Relaxed structures from a DFT study of CO adsorbed on AlN(10-10), with one F on each top Al and one H on each top N

They can include metastable forms and reference structures, such as a clean host or a free molecule. Learned potentials proposed many of the starting structures, and made any amorphous part.

A slab (Al48CF12H12N48O), relaxed in r2SCAN+rVV10 with the first 60 atoms held:
122
Lattice="10.556 0 0 -4.6852 8.7729 0 0 0 29" pbc="T T F"
F 1.662 0.183 5
F 4.399 1.645 5
F 7.137 3.107 5
F -0.681 4.57 5
F 2.057 6.031 5
F 4.794 7.494 5
H 8.136 1.237 5.637
H 0.318 2.699 5.636
H 3.056 4.161 5.636
H 5.794 5.623 5.637
H -2.025 7.085 5.637
H 0.713 8.548 5.637
Al 1.38 0.71 6.552
N 8.307 0.917 6.597
Al 4.118 2.172 6.552
N 0.489 2.379 6.597
Al 6.856 3.635 6.552
N 3.227 3.841 6.597
Al -0.963 5.097 6.552
N 5.964 5.304 6.597
Al 1.775 6.559 6.552
N -1.854 6.766 6.597
Al 4.513 8.021 6.552
N 0.884 8.228 6.597
Al 6.636 0.751 7.45
Al -1.182 2.213 7.45
Al 1.556 3.675 7.45
Al 4.294 5.137 7.45
Al -3.524 6.599 7.45
Al -0.787 8.061 7.45
N 3.015 0.944 7.467
N 5.753 2.406 7.467
N -2.066 3.868 7.467
N 0.672 5.33 7.467
N 3.41 6.792 7.467
N -4.408 8.254 7.467
Al 0 0 9.25
N 6.924 0.213 9.236
Al 2.738 1.462 9.25
N -0.894 1.675 9.236
Al 5.476 2.924 9.25
N 1.843 3.137 9.236
Al -2.342 4.386 9.25
N 4.581 4.599 9.236
Al 0.395 5.848 9.25
N -3.237 6.062 9.236
Al 3.133 7.311 9.25
N -0.499 7.524 9.236
Al 5.278 0.001 10.14
Al 8.015 1.463 10.14
Al 0.197 2.925 10.14
Al 2.935 4.387 10.14
Al 5.673 5.849 10.14
Al -2.146 7.311 10.14
N 1.646 0.213 10.15
N 4.383 1.675 10.15
N 7.121 3.137 10.151
N -0.697 4.6 10.151
N 2.041 6.062 10.15
N 4.779 7.524 10.15
Al 1.368 0.732 11.939
N 8.293 0.944 11.929
Al 4.107 2.194 11.939
N 0.474 2.406 11.93
Al 6.844 3.656 11.94
N 3.212 3.868 11.93
Al -0.974 5.118 11.941
N 5.95 5.33 11.929
Al 1.764 6.58 11.94
N -1.868 6.792 11.929
Al 4.501 8.043 11.94
N 0.87 8.255 11.929
Al 6.647 0.732 12.829
N 3.015 0.944 12.839
Al -1.171 2.193 12.829
N 5.753 2.407 12.843
Al 1.567 3.655 12.83
N -2.066 3.868 12.844
Al 4.304 5.118 12.829
N 0.673 5.33 12.843
Al -3.514 6.58 12.829
N 3.41 6.792 12.843
Al -0.776 8.042 12.828
N -4.409 8.255 12.843
Al -0.011 0.02 14.628
N 6.924 0.212 14.612
Al 2.728 1.48 14.624
N -0.895 1.675 14.613
Al 5.465 2.945 14.628
N 1.844 3.136 14.614
Al -2.353 4.407 14.628
N 4.581 4.6 14.613
Al 0.385 5.868 14.628
N -3.237 6.061 14.612
Al 3.122 7.331 14.628
N -0.498 7.522 14.611
N 1.659 0.185 15.47
Al 8.026 1.442 15.526
N 4.399 1.649 15.47
Al 0.208 2.904 15.527
N 7.136 3.111 15.482
Al 2.947 4.366 15.527
N -0.682 4.573 15.481
Al 5.684 5.829 15.526
N 2.055 6.035 15.481
Al -2.134 7.293 15.524
N 4.792 7.497 15.482
Al 0.602 8.754 15.524
H 1.526 0.505 16.436
H 4.207 1.937 16.436
H 6.964 3.431 16.442
H -0.853 4.892 16.441
H 1.884 6.354 16.441
H 4.622 7.818 16.442
F 8.307 0.917 17.079
F 0.478 2.394 17.088
F 3.221 3.86 17.088
F 5.964 5.304 17.079
F -1.859 6.767 17.079
F 0.885 8.233 17.079
C 2.922 1.131 18.476
O 2.833 1.299 19.583

A slab (Al48CF12H12N48O), relaxed in r2SCAN+rVV10 with the first 60 atoms held:
122
Lattice="10.556 0 0 -4.6852 8.7729 0 0 0 29" pbc="T T F"
F 1.662 0.183 5
F 4.399 1.645 5
F 7.137 3.107 5
F -0.681 4.57 5
F 2.057 6.031 5
F 4.794 7.494 5
H 8.136 1.237 5.637
H 0.318 2.699 5.636
H 3.056 4.161 5.636
H 5.794 5.623 5.637
H -2.025 7.085 5.637
H 0.713 8.548 5.637
Al 1.38 0.71 6.552
N 8.307 0.917 6.597
Al 4.118 2.172 6.552
N 0.489 2.379 6.597
Al 6.856 3.635 6.552
N 3.227 3.841 6.597
Al -0.963 5.097 6.552
N 5.964 5.304 6.597
Al 1.775 6.559 6.552
N -1.854 6.766 6.597
Al 4.513 8.021 6.552
N 0.884 8.228 6.597
Al 6.636 0.751 7.45
Al -1.182 2.213 7.45
Al 1.556 3.675 7.45
Al 4.294 5.137 7.45
Al -3.524 6.599 7.45
Al -0.787 8.061 7.45
N 3.015 0.944 7.467
N 5.753 2.406 7.467
N -2.066 3.868 7.467
N 0.672 5.33 7.467
N 3.41 6.792 7.467
N -4.408 8.254 7.467
Al 0 0 9.25
N 6.924 0.213 9.236
Al 2.738 1.462 9.25
N -0.894 1.675 9.236
Al 5.476 2.924 9.25
N 1.843 3.137 9.236
Al -2.342 4.386 9.25
N 4.581 4.599 9.236
Al 0.395 5.848 9.25
N -3.237 6.062 9.236
Al 3.133 7.311 9.25
N -0.499 7.524 9.236
Al 5.278 0.001 10.14
Al 8.015 1.463 10.14
Al 0.197 2.925 10.14
Al 2.935 4.387 10.14
Al 5.673 5.849 10.14
Al -2.146 7.311 10.14
N 1.646 0.213 10.15
N 4.383 1.675 10.15
N 7.121 3.137 10.151
N -0.697 4.6 10.151
N 2.041 6.062 10.15
N 4.779 7.524 10.15
Al 1.369 0.732 11.939
N 8.293 0.944 11.929
Al 4.107 2.194 11.94
N 0.475 2.406 11.929
Al 6.844 3.656 11.94
N 3.212 3.868 11.929
Al -0.974 5.118 11.941
N 5.95 5.33 11.929
Al 1.763 6.58 11.94
N -1.868 6.792 11.929
Al 4.501 8.042 11.939
N 0.87 8.255 11.929
Al 6.647 0.731 12.829
N 3.015 0.945 12.842
Al -1.171 2.192 12.829
N 5.753 2.406 12.843
Al 1.567 3.655 12.829
N -2.065 3.867 12.843
Al 4.304 5.118 12.829
N 0.672 5.33 12.843
Al -3.514 6.58 12.828
N 3.409 6.792 12.842
Al -0.776 8.042 12.829
N -4.408 8.254 12.839
Al -0.009 0.017 14.624
N 6.923 0.212 14.612
Al 2.728 1.483 14.627
N -0.894 1.673 14.613
Al 5.466 2.944 14.628
N 1.844 3.137 14.612
Al -2.352 4.405 14.628
N 4.582 4.598 14.612
Al 0.384 5.868 14.628
N -3.236 6.059 14.612
Al 3.121 7.33 14.627
N -0.499 7.522 14.612
N 1.662 0.187 15.469
Al 8.027 1.44 15.527
N 4.398 1.649 15.481
Al 0.209 2.903 15.527
N 7.136 3.11 15.481
Al 2.947 4.367 15.525
N -0.682 4.572 15.481
Al 5.684 5.831 15.524
N 2.054 6.035 15.481
Al -2.136 7.292 15.524
N 4.791 7.496 15.469
Al 0.603 8.752 15.525
H 1.469 0.477 16.435
H 4.226 1.968 16.441
H 6.965 3.428 16.442
H -0.852 4.891 16.442
H 1.884 6.355 16.441
H 4.657 7.817 16.434
F 8.299 0.926 17.086
F 0.486 2.391 17.086
F 3.228 3.842 17.079
F 5.959 5.307 17.08
F -1.853 6.771 17.08
F 0.883 8.227 17.079
C 6.133 8.278 18.478
O 6.114 8.293 19.601

A slab (Al48CF12H12N48O), relaxed in r2SCAN+rVV10 with the first 60 atoms held:
122
Lattice="10.556 0 0 -4.6852 8.7729 0 0 0 29" pbc="T T F"
F 1.662 0.183 5
F 4.399 1.645 5
F 7.137 3.107 5
F -0.681 4.57 5
F 2.057 6.031 5
F 4.794 7.494 5
H 8.136 1.237 5.637
H 0.318 2.699 5.636
H 3.056 4.161 5.636
H 5.794 5.623 5.637
H -2.025 7.085 5.637
H 0.713 8.548 5.637
Al 1.38 0.71 6.552
N 8.307 0.917 6.597
Al 4.118 2.172 6.552
N 0.489 2.379 6.597
Al 6.856 3.635 6.552
N 3.227 3.841 6.597
Al -0.963 5.097 6.552
N 5.964 5.304 6.597
Al 1.775 6.559 6.552
N -1.854 6.766 6.597
Al 4.513 8.021 6.552
N 0.884 8.228 6.597
Al 6.636 0.751 7.45
Al -1.182 2.213 7.45
Al 1.556 3.675 7.45
Al 4.294 5.137 7.45
Al -3.524 6.599 7.45
Al -0.787 8.061 7.45
N 3.015 0.944 7.467
N 5.753 2.406 7.467
N -2.066 3.868 7.467
N 0.672 5.33 7.467
N 3.41 6.792 7.467
N -4.408 8.254 7.467
Al 0 0 9.25
N 6.924 0.213 9.236
Al 2.738 1.462 9.25
N -0.894 1.675 9.236
Al 5.476 2.924 9.25
N 1.843 3.137 9.236
Al -2.342 4.386 9.25
N 4.581 4.599 9.236
Al 0.395 5.848 9.25
N -3.237 6.062 9.236
Al 3.133 7.311 9.25
N -0.499 7.524 9.236
Al 5.278 0.001 10.14
Al 8.015 1.463 10.14
Al 0.197 2.925 10.14
Al 2.935 4.387 10.14
Al 5.673 5.849 10.14
Al -2.146 7.311 10.14
N 1.646 0.213 10.15
N 4.383 1.675 10.15
N 7.121 3.137 10.151
N -0.697 4.6 10.151
N 2.041 6.062 10.15
N 4.779 7.524 10.15
Al 1.369 0.732 11.94
N 8.293 0.944 11.929
Al 4.106 2.194 11.94
N 0.474 2.406 11.929
Al 6.844 3.656 11.941
N 3.212 3.868 11.929
Al -0.974 5.118 11.941
N 5.95 5.33 11.929
Al 1.763 6.58 11.94
N -1.868 6.792 11.929
Al 4.501 8.042 11.94
N 0.87 8.255 11.929
Al 6.647 0.731 12.829
N 3.015 0.944 12.843
Al -1.171 2.193 12.829
N 5.752 2.406 12.843
Al 1.566 3.655 12.829
N -2.066 3.868 12.844
Al 4.304 5.118 12.828
N 0.672 5.33 12.843
Al -3.514 6.58 12.829
N 3.409 6.792 12.842
Al -0.776 8.042 12.829
N -4.408 8.255 12.842
Al -0.01 0.019 14.627
N 6.923 0.213 14.612
Al 2.728 1.482 14.628
N -0.894 1.674 14.613
Al 5.465 2.944 14.628
N 1.844 3.137 14.611
Al -2.353 4.406 14.629
N 4.581 4.599 14.611
Al 0.384 5.868 14.628
N -3.237 6.061 14.612
Al 3.121 7.331 14.627
N -0.5 7.523 14.611
N 1.661 0.188 15.476
Al 8.027 1.441 15.526
N 4.398 1.649 15.481
Al 0.209 2.904 15.526
N 7.136 3.11 15.481
Al 2.946 4.367 15.525
N -0.683 4.572 15.481
Al 5.683 5.83 15.525
N 2.054 6.035 15.481
Al -2.135 7.292 15.525
N 4.791 7.496 15.475
Al 0.603 8.753 15.525
H 1.481 0.497 16.437
H 4.226 1.969 16.441
H 6.965 3.429 16.442
H -0.852 4.891 16.442
H 1.884 6.356 16.441
H 4.634 7.819 16.437
F 8.3 0.918 17.081
F 0.49 2.386 17.081
F 3.229 3.842 17.078
F 5.962 5.3 17.078
F -1.852 6.764 17.078
F 0.881 8.226 17.078
O 6.177 8.136 18.296
C 6.323 7.749 19.346
